Computed values

With HSE06, we obtain for the complex formed by substitutional nitrogen on the oxygen site and substitutional nitrogen on the oxygen site (NO–NO) in monoclinic hafnium oxide (P21/c, #14) (charge +1, spin 1/2, on the O site with 3 Hf at a mean 2.08 Å and the O site with 3 Hf at a mean 2.08 Å, about C1 symmetry, nucleus: Hf with 6 O at 2.05 to 2.25 Å and 1 N at 2.19 Å, 2.19 Å from the atom with the most spin) (remark: the isotropic part lacks core polarization) an isotropic ¹⁷⁷Hf hyperfine coupling a of -10.6 MHz and an axial ¹⁷⁷Hf hyperfine coupling b (A∥ = a + 2b) of 0.76 MHz.